DFT results

HZO [Pc, monoclinic], W–H defect pair (W_Hf–H_i), polar orthorhombic phase, Hf and Zr in alternate (001) planes, charge -1, C1 symmetry, local vibrational mode: the 3rd highest of 3 / PBEsol at r2SCAN's lattice / harmonic wavenumber 871 cm-1
2H-tungsten disulfide [P63/mmc, hexagonal], N substitutional on S (NS), 2H polytype, at the measured lattice, charge -1, C3v symmetry, local vibrational mode: the 3rd highest of 3, mostly of atoms other than the defect's N, in a phonon gap / RPBE (remark: its lab check passed, but had no case like this) / harmonic wavenumber 199 cm-1